Computed values

| Formula | System | Method | Remark | Decadic logarithm of the kinetic constant for passing over the barrier, k in s⁻¹, at 100 °C | Decadic logarithm of the kinetic constant for passing over the barrier, k in s⁻¹, at 200 °C | Decadic logarithm of the kinetic constant for passing over the barrier, k in s⁻¹, at 300 °C | Decadic logarithm of the kinetic constant for passing over the barrier, k in s⁻¹, at 400 °C |
|---|---|---|---|---|---|---|---|
| α-cristobalite SiO2(101) with 4.9 single silanols per nm² | reaction O-H* + O-SiCl3* → (O)2SiCl2* + HCl (later ligand exchange; following O-H* + SiCl4 → O-SiCl3* + HCl; the grafted Si is bonded to one O of the surface), 1.63 nm² cell | transition-state theory on RPBE//r2SCAN+rVV10 | r2SCAN+rVV10 missed its lab check on barriers | -9.5 | -5.1 | -2.2 | -0.2 |